{"compound": "interstitial molecular O2 in amorphous indium zinc oxide (In:Zn = 1:1)", "method": "DD-PBE0", "remark": "a learned potential made the glass; not checked against measurements, and a related check on crystals missed", "standard deviation among sites neighboring voids of the 0/-2 charge-state transition level [eV]": 0.20, "standard deviation among sites neighboring voids of the 0/-1 charge-state transition level [eV]": 0.30}
{"compound": "interstitial molecular O2 in amorphous indium zinc oxide (In:Zn = 2:1)", "method": "DFT-HSE06", "remark": "a learned potential made the glass; not checked against measurements, and a related check on crystals missed", "standard deviation among sites neighboring voids of the 0/-1 charge-state transition level [eV]": 0.27}
{"compound": "interstitial O2 in a-InGaZnO with In:Ga:Zn = 3:1:1", "method": "HISS", "remark": "a learned potential made the glass; not checked against measurements, and a related check on crystals missed", "standard deviation among sites neighboring voids of the -1/-2 charge-state transition level [eV]": 0.32}